Computed values

compound	symmetry	case	functional	remark	result
amorphous SiO2 with 4.1 OH groups/nm²	-	O atom (in a molecule with no bond to the surface; bonded to C; accepting 2 H bonds from O) of intact adsorbed butanal, areal coverage of 0.69 per square nanometer	r²SCAN ΔSCF on r²SCAN+rVV10 geometries	not checked against measurements; one small patch, and a learned potential made the glass; the surface is metastable, as it has a lower form; at best metastable, as a reacted form is lower	core-level O 1s binding-energy shift (relative to O bonded to C in gaseous butanal) 0.46 eV; initial-state part of the O 1s shift (relative to O bonded to C in gaseous butanal) 1.50 eV; final-state (screening) part of the O 1s shift (relative to O bonded to C in gaseous butanal) -1.04 eV
HfO2/SiO2 gate stack on Si0.75Ge0.25(001) biaxially strained to Si	-	O atom (bonded to 2 Si at 1.62 to 1.69 Å with an angle of 140°; 3.4 Å from the defect's centre; 1.0 Å into the amorphous SiO2 from the Si0.75Ge0.25/SiO2 interface at the channel's upper face) at a Si dangling bond (backed by two Si and one Ge) (charge -1; 0.1 Å into the Si0.75Ge0.25 from the Si0.75Ge0.25/SiO2 interface at the channel's upper face) in a stack	PBEsol ΔSCF on HSE06 geometries	atoms' shifts narrowly missed their lab check; one small model of the interface; the alloy is an ordered stand-in	O 1s core-level shift relative to the same atom in the defect-free structure -0.43 eV; initial-state contribution to the O 1s core-level shift relative to the same atom without the defect -0.44 eV; screening part of the defect-induced O 1s core-level shift (same atom, with vs. without the defect) 0.01 eV
HfO2 on InGa3Zn2O8 (both amorphous)	-	O atom (bonded to 2 Ga at 1.94 to 2.15 Å, 1 Zn at 1.98 Å and 1 In at 2.21 Å; 2.3 Å from the defect's centre; 4.7 Å into the amorphous InGa3Zn2O8 from the interface) at an O vacancy (charge +2; 4.1 Å into the amorphous InGa3Zn2O8 from the interface) in a stack	r²SCAN ΔSCF on HSE06 geometries	atoms' shifts narrowly missed their lab check; one small model of the interface; includes a wider rearrangement of the stack; atoms move off their sites	O 1s core-level shift relative to the same atom in the defect-free structure 1.02 eV
Al2O3-covered GaN(0001)	-	O atom (bonded to 2 Al at 1.69 to 1.71 Å with an angle of 98°; 2.9 Å from the defect's centre; 5.1 Å into the amorphous Al2O3 from the interface at the Ga face (0001) of GaN) at an O vacancy (charge +2; 4.8 Å into the amorphous Al2O3 from the interface at the Ga face (0001) of GaN) in a stack	r²SCAN ΔSCF on HSE06 geometries	atoms' shifts narrowly missed their lab check; one small model of the interface; the glass has partly ordered; includes a wider rearrangement of the stack	O 1s binding energy shift relative to the average inside the defect-free amorphous Al2O3 -1.31 eV
a-InGaZnO4 cooled at a rate of 270 × 10¹² K/s	-	O atom (neighbours Ga at 1.89 Å (which has 4 O), Zn at 1.99 Å (4 O), Zn at 2.02 Å (4 O), Ga at 2.08 Å (5 O)), defect-free, melt-quenched sample 8	LAK ΔSCF on r²SCAN geometries	not checked against measurements; a learned potential made the glass	O 1s core-level binding energy shift relative to the O average in the defect-free film 0.40 eV
monoclinic hafnium oxide	P2_1/c	V_O–H_i, charge -1, on the O site with 4 Hf at 2.14 to 2.25 Å, atom: O with 4 Hf at 2.09 to 2.28 Å, 2.2 Å from the defect	r²SCAN ΔSCF	such values missed their lab check	ΔEB(O 1s) relative to the same site in the perfect lattice -0.53 eV; ΔEB(O 1s) relative to the perfect-crystal O site average -0.28 eV; initial-state term of ΔEB(O 1s) (defective minus perfect crystal, same site) -0.44 eV; final-state contribution to the O 1s core-level shift relative to the same site in the perfect crystal -0.09 eV
amorphous Ga-Zn-O with Ga:Zn = 1:5	-	O atom (neighbours Ga at 1.77 Å (which has 3 O), Zn at 1.96 Å (4 O), Zn at 2.02 Å (4 O); 1.86 Å from the defect) at an O vacancy (charge +2; the missing O was bonded to 1 Ga and 2 Zn; nearest metals Zn at 2.0 Å, Ga at 2.0 Å, Zn at 2.5 Å, Zn at 3.2 Å and Ga at 3.2 Å)	r²SCAN ΔSCF	not checked against measurements; a learned potential made the glass; without the cell's charged background, about 0.2 eV higher per unit of positive charge	O 1s core-level binding energy shift relative to the O average in the defect-free film 0.70 eV
amorphous Ga-Zn-O with Ga:Zn = 5:1	-	O atom (neighbours Ga at 1.82 Å (which has 4 O), Ga at 1.87 Å (4 O), Zn at 1.93 Å (4 O); 3.18 Å from the defect) at an O vacancy holding two H (charge 0; as two H on metals; the missing O was bonded to 3 Ga; nearest metals Ga at 1.6 Å, Ga at 2.0 Å, Ga at 2.1 Å, Ga at 3.5 Å and Ga at 3.5 Å)	HSE06 ΔSCF on r²SCAN geometries	not checked against measurements; a learned potential made the glass	O 1s core-level binding energy shift relative to the O average in the defect-free film 0.58 eV
baddeleyite (zirconia)	-	Cu_Zr center, charge -3, atom: O with 2 Zr at 1.96 to 2.05 Å and 1 Cu at 1.97 Å, 2.0 Å from the defect	r²SCAN ΔSCF	such values missed their lab check	ΔEB(O 1s) relative to the same site in the perfect lattice -0.79 eV; ΔEB(O 1s) relative to the perfect-crystal O site average -1.01 eV; initial-state term of ΔEB(O 1s) (defective minus perfect crystal, same site) -0.70 eV; final-state contribution to the O 1s core-level shift relative to the same site in the perfect crystal -0.09 eV
amorphous Al2O3 on amorphous InGaZn4O7	-	O atom (bonded to 1 Ga at 1.87 Å and 3 Zn at 1.94 to 2.12 Å; 2.2 Å into the amorphous InGaZn4O7 from the interface) in a stack	HSE06 ΔSCF	atoms' shifts narrowly missed their lab check; one small model of the interface	O 1s core-electron binding energy shift (ΔCEBE), with the a-InGaZn4O7 interior average set to zero 0.16 eV
amorphous In-Zn-O with In:Zn = 5:1	-	O atom (of those within 4 Å) whose 1s level changes most at interstitial H (charge -1)	LAK ΔSCF on r²SCAN geometries	not checked against measurements; a learned potential made the glass; without the cell's charged background, about 0.2 eV higher per unit of positive charge; some sites include a lasting rearrangement of the glass; most sites probably have a lower form	site-averaged O 1s CLS (8 sites, site BE minus mean O BE in the defect-free film) -0.26 eV; Eb(O 1s, lowest of 8 sites) − Eb(O 1s, defect-free film mean) -0.66 eV; maximum ΔEB(O 1s) over 8 sites, referenced to the mean for O in the defect-free film 0.17 eV; mean O 1s binding energy of the 3 sites bound to 3 In minus that of all O atoms in the defect-free film -0.50 eV; average O 1s BE shift for the 3 sites with 3 In and 1 Zn nearest neighbors (vs. the O mean in the defect-free film) -0.22 eV
amorphous multicomponent oxide with In, Ga and Zn cations in a mole ratio of 2:1:2	-	O atom (neighbours Zn at 1.88 Å (which has 3 O), Zn at 1.94 Å (4 O), In at 2.03 Å (6 O); 3.02 Å from the defect) at an O vacancy (charge 0; the missing O was bonded to 1 In and 3 Zn; nearest metals Zn at 1.5 Å, Zn at 1.6 Å, In at 2.0 Å, Zn at 3.1 Å and Ga at 3.6 Å)	r²SCAN ΔSCF	not checked against measurements; a learned potential made the glass	O 1s core-level binding energy shift relative to the O average in the defect-free film -0.49 eV
o-Hf0.5Zr0.5O2(100) on a-SiO2	-	O atom (bonded to 2 Si at 1.60 to 1.61 Å with an angle of 131°; 4.4 Å from the defect's centre; 2.0 Å into the amorphous SiO2 from the interface) at an O vacancy (charge +2; 0.7 Å into the amorphous SiO2 from the interface) in a stack	HSE06 ΔSCF	atoms' shifts narrowly missed their lab check; one small model of the interface; the alloy is an ordered stand-in; atoms move off their sites; not converged with the cell's size	O 1s core-level shift relative to the same atom in the defect-free structure 0.86 eV
clean C54 TiSi2(001) surface	-	O atom (bonded to C, and to Si and Ti of the surface) of intact adsorbed acetone, areal coverage of 0.64 per square nanometer	RPBE ΔSCF on r²SCAN+rVV10 geometries	not checked against measurements; the thin slab distorts; the surface is metastable, as it has a lower form	core-level O 1s binding-energy shift (relative to O bonded to C in gaseous acetone, after adding the adsorbate-free surface's work function) -2.38 eV
amorphous multicomponent oxide with In, Ga and Zn cations in a mole ratio of 5:1:3	-	O atom (neighbours Zn at 1.98 Å (which has 6 O), In at 2.07 Å (6 O), In at 2.11 Å (6 O)), defect-free, melt-quenched sample 1	HSE06 ΔSCF on r²SCAN geometries	not checked against measurements; a learned potential made the glass	O 1s core-level binding energy shift relative to the O average in the defect-free film -0.92 eV
amorphous multicomponent oxide with In, Ga and Zn cations in a mole ratio of 1:4:1	-	O atom (neighbours Ga at 1.86 Å (which has 5 O), Ga at 1.93 Å (4 O), Ga at 1.99 Å (4 O), Zn at 2.38 Å (5 O); 2.2 Å from the defect) at an O vacancy holding one H (charge +1; as H on metal; the missing O was bonded to 3 Ga; nearest metals Ga at 1.8 Å, Ga at 2.0 Å, Ga at 2.2 Å, Ga at 3.1 Å and Zn at 3.1 Å)	HSE06 ΔSCF on r²SCAN geometries	not checked against measurements; a learned potential made the glass; without the cell's charged background, about 0.2 eV higher per unit of positive charge	O 1s core-level binding energy shift relative to the O average in the defect-free film 1.04 eV
HfO2/SiO2 on Si(001) (model 2)	-	O atom (bonded to 1 Si at 1.62 Å and 3 Hf at 2.19 to 2.79 Å; 1.9 Å into the amorphous HfO2 from the SiO2/HfO2 interface nearest the channel's upper face) in a stack	HSE06 ΔSCF	atoms' shifts narrowly missed their lab check; one small model of the interface; includes this model's interface dipole	O 1s core-level shift relative to the mean binding energy inside the amorphous SiO2 on the channel's top face -0.71 eV
amorphous multicomponent oxide with In, Ga and Zn cations in a mole ratio of 1:3:2	-	O atom (of a hydroxyl; neighbours Zn at 1.94 Å (which has 4 O), Zn at 1.98 Å (4 O), Zn at 2.16 Å (4 O); H at 0.998 Å; 1.0 Å from the defect) at interstitial H (charge +1; as a hydroxyl; nearest metals Zn at 2.2 Å, Zn at 2.4 Å, Ga at 2.4 Å, Zn at 2.5 Å and Zn at 2.5 Å)	HSE06 ΔSCF on r²SCAN geometries	a learned potential made the glass; without the cell's charged background, about 0.2 eV higher per unit of positive charge	O 1s core-level binding energy shift relative to the O average in the defect-free film 1.05 eV
HfO2 on Al2O3 (both amorphous)	-	O atom (bonded to 1 Al at 1.80 Å and 2 Hf at 2.00 to 2.28 Å; 4.4 Å from the defect's centre; 1.4 Å into the amorphous HfO2 from the interface) at an O vacancy (charge +2; 1.0 Å into the amorphous Al2O3 from the interface) in a stack	HSE06 ΔSCF	atoms' shifts narrowly missed their lab check; one small model of the interface; includes a wider rearrangement of the stack	O 1s binding energy shift relative to the average inside the defect-free amorphous HfO2 0.50 eV
amorphous In-Zn-O with In:Zn = 2:1	-	O atom (neighbours Zn at 1.93 Å (which has 4 O), Zn at 1.96 Å (5 O), In at 2.01 Å (5 O), Zn at 2.07 Å (5 O)), defect-free, melt-quenched sample 2	HSE06 ΔSCF on r²SCAN geometries	not checked against measurements; a learned potential made the glass	O 1s core-level binding energy shift relative to the O average in the defect-free film -0.11 eV
amorphous multicomponent oxide with In, Ga and Zn cations in a mole ratio of 10:1:1	-	O atom (neighbours Zn at 1.94 Å (which has 4 O), Ga at 1.99 Å (5 O), In at 2.19 Å (6 O), In at 2.37 Å (6 O); 1.52 Å from the defect) at an O vacancy (charge +2; the missing O was bonded to 3 In and 1 Zn; nearest metals Zn at 2.1 Å, In at 2.2 Å, In at 2.3 Å, In at 2.3 Å and Ga at 3.4 Å)	HSE06 ΔSCF on r²SCAN geometries	not checked against measurements; a learned potential made the glass; without the cell's charged background, about 0.2 eV higher per unit of positive charge	O 1s core-level binding energy shift relative to the O average in the defect-free film 0.31 eV
Al2O3/SiO2/Si(001)	-	O atom (bonded to 2 Si at 1.61 to 1.65 Å with an angle of 138°; 3.4 Å from the defect's centre; 0.8 Å into the amorphous SiO2 from the Si/SiO2 interface at the channel's lower face) at a Si dangling bond (backed by three Si) (charge 0; spin moment 1 μB; 0.7 Å into the Si from the Si/SiO2 interface at the channel's lower face) in a stack	r²SCAN ΔSCF on HSE06 geometries	atoms' shifts narrowly missed their lab check; one small model of the interface; the mean of any spin-split line	O 1s core-level shift relative to the mean binding energy inside the defect-free amorphous SiO2 on the channel's upper face -1.07 eV
Al2O3-covered Al0.25Ga0.75N(0001)	-	O atom (bonded to 3 Al at 1.84 to 1.90 Å; 3.0 Å from the defect's centre; 5.3 Å into the amorphous Al2O3 from the interface at the Ga face (0001) of Al0.25Ga0.75N) at an O vacancy (charge 0; 4.8 Å into the amorphous Al2O3 from the interface at the Ga face (0001) of Al0.25Ga0.75N) in a stack	PBEsol ΔSCF on HSE06 geometries	atoms' shifts narrowly missed their lab check; one small model of the interface; the glass has partly ordered; atoms move off their sites	O 1s binding energy shift relative to the average inside the defect-free amorphous Al2O3 0.01 eV; O 1s ΔBE (initial-state part, ref. mean BE inside a-Al2O3 without the defect) 0.12 eV; O 1s final-state shift, referenced to the mean peak position in the interior of the pristine amorphous Al2O3 -0.11 eV
bare Ru(0001)	-	O atom (in OS; bonded to S, and to Ru of the surface) of reacted SOCl2 (split into OS (on Ru) and 2 × Cl (on Ru)), coverage 0.99 per nm²	PBEsol ΔSCF on r²SCAN+rVV10 geometries	not checked against measurements; other products may be lower	ΔEB(O 1s) relative to S-bonded O in SOCl2 gas with the surface's pre-adsorption work function added -4.02 eV